Crystal; Space group; Case; Theory; Remark; Result
Cu₄Y₃Si₂; C2/m, #12; -; DFT-HSE06; -; D(E) averaged from about 0.4 eV below to about 0.4 eV above EF 0.332 states/eV per atom
Ni₇Ta; P-6m2, #187; neutral nickel vacancy (site 3 of 3), 24-atom cell; DFT-HSE06; -; D(E) averaged from about 0.4 eV below to about 0.4 eV above EF 0.695 states/eV per atom
Ti2TaSi6; C222; -; DFT-PBEsol; -; "D(E) averaged from about 0.4 eV below to about 0.4 eV above EF 0.311 states/eV per atom; arithmetic mean of the Voigt and Reuss shear moduli 141.4 GPa; Young's modulus E in the Hill approximation 331.8 GPa; highest Γ-point phonon frequency of the simulation cell 408.1 cm^-1; isotropic Poisson ratio (VRH) 0.173; longitudinal wave speed cL in a polycrystal 7.801 km s⁻¹"
Cu₆PdAg₉; R3m, #160; middle pair; SG4; doubtful; D(E) averaged from about 0.4 eV below to about 0.4 eV above EF 0.270 states/eV per atom
gamma-molybdenum monocarbide; P-6m2, #187; rhodium dopant on a molybdenum site, 1 in 18; r²SCAN+SOC; -; D(E) averaged from about 0.4 eV below to about 0.4 eV above EF 0.232 states/eV per atom
Sn₂TaS₃Se₃; P3m1, #156; neutral selenium on the tin site (site 2 of 2), 36-atom cell; rMS-RPBEl; -; D(E) averaged from about 0.4 eV below to about 0.4 eV above EF 0.224 states/eV per atom
Pt₇Ir; Fm-3m, #225; -; DFT-r2SCAN; -; D(E) averaged from about 0.4 eV below to about 0.4 eV above EF 1.445 states/eV per atom
ZnTiSc₂N; P4/mmm, #123; neutral hydrogen in an interstitial position, 30-atom cell; DFT-HSE06; -; D(E) averaged from about 0.4 eV below to about 0.4 eV above EF 0.351 states/eV per atom
C16 CuAl₂; -; neutral aluminum vacancy, 24-atom cell; DFT-PBEsol; -; D(E) averaged from about 0.4 eV below to about 0.4 eV above EF 0.373 states/eV per atom
CrTi₄CN₄; R3m, #160; -; r²SCAN+rVV10; -; "D(E) averaged from about 0.4 eV below to about 0.4 eV above EF 0.321 states/eV per atom; spin polarisation in the vicinity of the Fermi level -2.58 %; maximum local spin moment 2.449 μ_B"
InPd₆Zr; P4/mmm, #123; -; r²SCAN+SOC; -; D(E) averaged from about 0.4 eV below to about 0.4 eV above EF 0.360 states/eV per atom
InCuPdRh; F-43m, #216; -; DFT-r2SCAN; -; D(E) averaged from about 0.4 eV below to about 0.4 eV above EF 0.312 states/eV per atom